Calculated properties

Crystal; Method; Adatom–Ru bond length (shortest) at the lowest-barrier diffusion transition state [Å]; Height h at the TS of the most favorable hop, above the top atom of the clean surface [Å]; Bader charge at the transition state for the most favourable hop [e]; Absolute value of the Hirshfeld-projected spin moment on the adatom, easiest-hop TS [μB]
a single Ti adatom on Ru(10-10); DFT (PBEsol); 2.21; 1.39; 1.08; 0.00